First-principles data

| Compound | Space group | Case | Theory | Result |
|---|---|---|---|---|
| LaRu2Ge2 | I4/mmm | +2% biaxial strain in the (110) plane, other dimensions held | PBEsol | mean nearest-neighbour (NN) spacing 2.623 Å; min. La–1NN distance 3.332 Å; longest La–neighbour distance in the first coordination sphere 3.717 Å |
| ordered GaTe0.5Se0.5 | R3m | - | PBE+D3(BJ) | mean nearest-neighbour (NN) spacing 2.513 Å; cell parameter a 3.938 Å; lattice parameter c 24.27 Å; average distance from the Ga site to its 4 nearest neighbors 2.548 Å |
| IrCoSi2 | P21 | +1% biaxial strain in the (001) plane, other dimensions held | PBEsol | mean nearest-neighbour (NN) spacing 2.366 Å; min. Co–1NN distance 2.330 Å; longest Co–neighbour distance in the first coordination sphere 2.898 Å |
| 3R-copper indium oxide | - | +2.25% biaxial strain in the (11-20) plane, other dimensions held | PBEsol | mean nearest-neighbour (NN) spacing 1.943 Å; min. In–1NN distance 2.209 Å; longest In–neighbour distance in the first coordination sphere 2.232 Å |
| GST124 (GeSb2Te4) | - | 2D sheet | PBEsol | mean nearest-neighbour (NN) spacing 2.957 Å; thickness excluding van der Waals radii 10.74 Å; cell parameter a 4.206 Å; average distance from the Sb site to its 6 nearest neighbors 3.053 Å |
| Sb2GeO5 | Cmc21 | +2.25% shear strain between [100] and [001] | PBEsol | mean nearest-neighbour (NN) spacing 1.890 Å; min. O–1NN distance 1.762 Å; longest O–neighbour distance in the first coordination sphere 2.377 Å |
| NbWS4 | P-6m2 | on the lattice of NbWSe4 | rVV10 | mean nearest-neighbour (NN) spacing 2.509 Å; average distance from the S site to its 3 nearest neighbors 2.509 Å |
| rocksalt gallium arsenide | - | - | PBEsol | mean nearest-neighbour (NN) spacing 2.653 Å; cell parameter a 5.306 Å; average distance from the Ga site to its 6 nearest neighbors 2.653 Å |
| Hf2VSnSe8 | P-3m1 | +4.5% shear strain between [11-20] and [1-100] | PBE+D3(BJ) | mean nearest-neighbour (NN) spacing 2.620 Å; min. Hf–1NN distance 2.644 Å; longest Hf–neighbour distance in the first coordination sphere 2.679 Å |
| Cs2AuPBr6 | P4/mmm | on the lattice of Cs2AuPI6 | r²SCAN | mean nearest-neighbour (NN) spacing 2.989 Å; average distance from the Br site to its 2 nearest neighbors 2.902 Å |
| germanium telluride (GeTe) | - | 2D sheet | PBEsol | mean nearest-neighbour (NN) spacing 2.701 Å; thickness excluding van der Waals radii 3.039 Å; cell parameter a 4.173 Å; length of lattice vector b 4.236 Å; average distance from the Te site to its 3 nearest neighbors 2.810 Å |
| Ta2O5 | Pmm2 | +4.5% shear strain between [100] and [001] | PBEsol | mean nearest-neighbour (NN) spacing 1.929 Å; min. Ta–1NN distance 1.915 Å; longest Ta–neighbour distance in the first coordination sphere 2.329 Å |
| WVSe2Te2 | - | 2D sheet | PBEsol | mean nearest-neighbour (NN) spacing 2.572 Å; thickness excluding van der Waals radii 3.914 Å; cell parameter a 3.236 Å; length of lattice vector b 6.097 Å; average distance from the V site to its 8 nearest neighbors 2.651 Å |
| MgNi2P | Pnma | +1% uniaxial strain along [001], other dimensions held | PBEsol | mean nearest-neighbour (NN) spacing 2.325 Å; min. Ni–1NN distance 2.231 Å; longest Ni–neighbour distance in the first coordination sphere 2.842 Å |
| SbB3N4 | P-6m2 | on the lattice of AlB3N4 | rev-vdW-DF2 | mean nearest-neighbour (NN) spacing 1.565 Å; average distance from the Sb site to its 3 nearest neighbors 1.565 Å |
| ordered ScGa0.5Al0.5O3 | R3 | +1.5% shear strain between [0001] and [1-100] | PBEsol | mean nearest-neighbour (NN) spacing 1.943 Å; min. Ga–1NN distance 1.945 Å; longest Ga–neighbour distance in the first coordination sphere 2.100 Å |